HSE06 gives CaLa$_2$CoNi (space group Pm) (remark: doubtful: this method may have relaxed the cell to another structure than the given one) a mixing energy relative to CaLa$_2$Ni$_2$ and CaLa$_2$Co$_2$ in the Cmmm structure of 23.67 meV atom⁻¹.